First-principles data

| Crystal | Symmetry | System | Theory | Remark | Fermi velocity averaged over the Fermi surface [×10⁵ m/s] |
|---|---|---|---|---|---|
| Hf1 Ni2 Si2 | I4/mmm, No. 139 | crystal structure from r2SCAN | DFT (r2SCAN) | - | 5.98 |
| Au1 Sb1 Tl1 | Pna2₁, No. 33 | at the r2SCAN equilibrium geometry, lattice constants ordered c < a < b | DFT (PBEsol) | without dispersion, so weakly bound layers or chains may lie too far apart | 5.06 |
| Ca1 Si2 Zn2 | I4/mmm, No. 139 | crystal structure from r2SCAN | hybrid DFT (HSE06) | - | 9.65 |
| Hg2 Mg1 | I4/mmm, No. 139 | crystal structure from r2SCAN | r²SCAN + SOC | - | 12.0 |
| C14 Laves phase Mg₂Cu₃Si | - | crystal structure from r2SCAN | LAK | - | 8.78 |
| In1 Ni2 Zr2 | P4/mbm, No. 127 | crystal structure from r2SCAN | LAK | - | 4.23 |
| Al1 Pd2 | Pnma, No. 62 | r2SCAN-relaxed structure, b < a < c | DFT (PBEsol) | - | 6.10 |
| Li5 N3 Ni3 | P6̄2m, No. 189 | crystal structure from r2SCAN | hybrid DFT (HSE06) | - | 7.84 |
| Ge3 Pd1 Sr1 | I4mm, No. 107 | crystal structure from r2SCAN | hybrid DFT (HSE06) | - | 9.62 |
| Ge1 Ir1 Y1 | Pnma, No. 62 | r2SCAN-relaxed structure, b < a < c | DFT (r2SCAN) | - | 4.31 |
| CsC8 | P6/mmm | r2SCAN structure | LAK | - | 6.90 |
| Ge1 Lu1 Pt1 | Pnma, No. 62 | r2SCAN-relaxed structure, b < a < c | r²SCAN + SOC | - | 5.96 |
| ScRuSi | Pnma | r2SCAN structure, axes b < a < c | hybrid DFT (HSE06) | - | 3.49 |
| Ga1 Li2 Rh1 | F4̄3m, No. 216 | crystal structure from r2SCAN | DFT (r2SCAN) | - | 8.71 |
| π-Mg₃FeAl₉Si₅ | - | crystal structure from r2SCAN | DFT (PBEsol) | - | 5.40 |
| K3Hg11 | Immm | r2SCAN structure, axes a < b < c | hybrid DFT (HSE06) | - | 7.20 |
| zeta′-Au₅Sn | - | crystal structure from r2SCAN | DFT (PBEsol) | - | 10.0 |
| Pd3 S4 Y1 | Pm3̄n, No. 223 | crystal structure from r2SCAN | hybrid DFT (HSE06) | - | 4.20 |
| B4 Co2 Mo1 | Immm, No. 71 | crystal structure from r²SCAN, cell edges a, b, c in order of increasing length | DFT (PBEsol) | - | 4.48 |
| Ag5 Sr1 | P6/mmm, No. 191 | crystal structure from r2SCAN | LAK | - | 10.2 |
| NiAs-type CuSn | - | crystal structure from r2SCAN | r²SCAN + SOC | - | 12.6 |
| LuNi₂ Laves phase | Fd3̄m, No. 227 | crystal structure from r2SCAN | r²SCAN + SOC | - | 3.47 |
| antiperovskite Ti₃InC | Pm3̄m, No. 221 | crystal structure from r2SCAN | hybrid DFT (HSE06) | - | 3.68 |
| Co1 Nb1 Si1 | Pnma, No. 62 | r2SCAN-relaxed structure, b < a < c | DFT (PBEsol) | - | 2.21 |
| As2 Ca1 Ru2 | I4/mmm, No. 139 | crystal structure from r2SCAN | DFT (PBEsol) | - | 5.82 |
| Pd1 Si1 Ti1 | Pnma, No. 62 | r2SCAN-relaxed structure, b < a < c | DFT (r2SCAN) | - | 2.38 |
| Cu₂Cd Laves phase | P6₃/mmc, No. 194 | crystal structure from r2SCAN | r²SCAN + SOC | - | 9.38 |
| H2 Li2 Pt1 | Immm, No. 71 | crystal structure from r²SCAN, cell edges a, b, c in order of increasing length | r²SCAN + SOC | - | 10.3 |
| Bi3 Cu1 Zr5 | P6₃/mcm, No. 193 | crystal structure from r2SCAN | r²SCAN + SOC | - | 3.81 |
| WPt2 | Immm | r2SCAN structure, axes a < b < c | r²SCAN + SOC | - | 6.28 |
| Y3Pd2 | R-3 | r2SCAN structure | DFT (PBEsol) | a lower, magnetic state may exist | 1.84 |
| CaSb₂ (calcium diantimonide) | P2₁/m, No. 11 | r2SCAN-relaxed structure, b < a < c | hybrid DFT (HSE06) | without dispersion, so weakly bound layers or chains may lie too far apart | 5.77 |